According to r2SCAN+rVV10, the reaction BCl3(g) + H* → BCl2* + HCl(g) (exchange with a surface group; the two bonds swap partners) at a surface Ge atom on H-terminated Ge(110) (slab model with a 1.36 nm² lateral cell) (remark: not checked against measurements) has an adsorption energy before reaction (negative if bound) of -0.28 eV, an energy of reaction between isolated reactants and isolated products of 0.73 eV, an energy of reaction from isolated reactants to adsorbed products, before any product desorbs of 0.58 eV and an energy cost of desorbing the gaseous product from the surface of 0.14 eV.

According to rev-vdW-DF2//r2SCAN+rVV10, the etch step (*Ge)(*GeH)(*Si)Si(OH) + HCl(g) → (*Ge)(*GeH)SiCl(OH) + *SiH (HCl breaking the Si-Si back bond) on Si₀.₅Ge₀.₅(100) with Si–OH and Ge–H on every dimer, alternating between the two sides of the row (reacting Si initially bonded to O (1.66 Å), Si (2.36 Å), Ge (2.40 Å) and Ge (2.47 Å), breaking the 2.36 Å bond, cell area 1.22 nm²) (remark: not checked against measurements; one random arrangement of the alloy) has a reactant adsorption energy (negative if bound) of -0.48 eV and a relative energy of the product (separated reactants = 0) of -0.60 eV.

At the r2SCAN+rVV10 level, the etch step (*Si)2(*SiF)SiF + MeOH(g) → (*Si)2(*SiF)Si(OCH3) + HF(g) (MeOH replacing F) on Si(100)-(2×1), with one F on each dimer atom (1.18 nm² cell) (remark: not checked against measurements) shows a reactant adsorption energy (negative if bound) of -0.59 eV, an E(separated products) − E(separated reactants) of 0.14 eV, a ΔE_rxn from isolated reactants to adsorbed products (before desorption) of -0.46 eV and an energy required to desorb the volatile reaction product of 0.60 eV.

At the rev-vdW-DF2//r2SCAN+rVV10 level, the reaction O-AlMe2* + O3 → O-AlMe(CH2-OOOH)* (oxidant's insertion; following O-H* + AlMe3 → O-AlMe2* + CH4; the grafted Al is bonded to one O and one OH of the surface) on hydroxylated α-Al2O3(0001), with 15.3 bridging OH per nm² (1.37 nm² cell) (remark: not checked against measurements; an electron probably moves on adsorption; its electronic state is in doubt; the surface has already gained unpaired spins) shows an adsorption energy before reaction (negative if bound) of -0.82 eV.

According to rev-vdW-DF2//r2SCAN+rVV10, the reaction O-H* + TiBr4 → O-TiBr3* + HBr (first ligand exchange) on (101)-oriented alpha-cristobalite SiO₂ with a silanol number of 4.9 OH/nm2 (all single silanols) (simulation box cross-sectional area: 1.63 nm2) (remark: not checked against measurements) has a reactant adsorption energy (negative if bound) of -0.58 eV, an E(separated products) − E(separated reactants) of -0.21 eV, an E(adsorbed products before desorption) − E(separated reactants) of -0.59 eV and a ΔE for desorption of the volatile product of 0.38 eV.

At the HSE06-D3(BJ)//r2SCAN+rVV10 level, the reaction SiHCl3(g) → SiCl3* + H* (dissociative adsorption; SiCl3 goes to the Si atom and H to the C atom) at two bonded surface atoms (bare Si and bare C) on 4H-SiC (112̄0) surface with the remaining sites H-covered (slab model with a 1.07 nm² lateral cell) (remark: not checked against measurements) shows an adsorption energy before reaction (negative if bound) of -0.70 eV and a product energy referenced to the separated reactants of -3.27 eV.

According to rev-vdW-DF2//r2SCAN+rVV10, the reaction Hf-N-H* + TaCl5 → Hf-N-TaCl4* + HCl (next cycle's ligand exchange; following N-H* + HfCl4 → N-HfCl3* + HCl and then N-HfCl3* + NH3 → N-HfCl2(NH2)* + HCl and then N-HfCl2(NH2)* + NH3 → N-HfCl(NH2)2* + HCl and then N-HfCl(NH2)2* + NH3 → N-Hf(NH2)3* + HCl; the grafted Hf is bonded to one N and two NH2 of the surface) on β-Si3N4(0001) with 6.0 NH2 and 6.0 NH per nm² (1.50 nm² cell) (remark: not checked against measurements; other bonds change too) has an adsorption energy before reaction (negative if bound) of -2.32 eV.

At the HSE06-D3(BJ)//r2SCAN+rVV10 level, the reaction NH3(g) → NH2* + H* (dissociative adsorption; NH2 goes to the Ga rest atom and H to the Ga adatom) at an adatom and the nearest rest atom (bare Ga and bare Ga) on bare GaN(0001)-2×2 surface with Ga adatoms (slab model with a 1.05 nm² lateral cell) (remark: not checked against measurements) shows an adsorption energy before reaction (negative if bound) of -1.86 eV and a product energy referenced to the separated reactants of -1.35 eV.

At the r2SCAN+rVV10 level, the ligand transfer F* + AlCl(CH3)2 → Cl* + AlF(CH3)2, which hands Cl to a top Hf atom (originally bonded to 5 F and 3 O; already with 2 Cl in place of as many F; already 2.8 Å from its original site) on fluorinated (1̄11) surface of monoclinic HfO₂ with 18.3 F atoms per nm² (periodic surface cell, 1.31 nm² in area) (remark: not checked against measurements; the starting surface has a lower form; the surface is metastable, as it has a lower form) shows an adsorption energy before reaction (negative if bound) of -1.34 eV, an E_rxn, isolated reactants to isolated products of -0.04 eV, an energy of reaction from the isolated reactants to the adsorbed products, without desorption of -1.73 eV and a desorption energy of the gaseous reaction product of 1.69 eV.

At the RPBE//r2SCAN+rVV10 level, the reaction BCl3 → BCl2* + Cl* (dissociative adsorption) on bare Mo(110) (1.12 nm² cell) (remark: not checked against measurements) shows an adsorption energy before reaction (negative if bound) of -0.95 eV, a product energy referenced to the separated reactants of -1.78 eV and a best-site reaction energy, separated reactants to product (best of the sites found) of -1.84 eV.

At the HSE06-D3(BJ)//r2SCAN+rVV10 level, the reaction O-H* + SiMe3(NMe2) → O-SiMe3* + HNMe2 (first ligand exchange) on hydroxylated β-Ga₂O₃(010) surface (5.8 terminal OH nm⁻², 5.8 bridging OH nm⁻²) (slab model with a 1.37 nm² lateral cell) (remark: not checked against measurements) shows an adsorption energy before reaction (negative if bound) of -0.97 eV and an energy of reaction between isolated reactants and isolated products of -1.03 eV.